Computed values

When an atomically thin sheet of Ge2PBr is calculated with HSE06@PBE, the ionization potential is 5.54 eV. We ran rVV10 on an atomically thin sheet of MnZnCl4 (C2/m) (1 ML) and found that its ionization potential is 6.43 eV.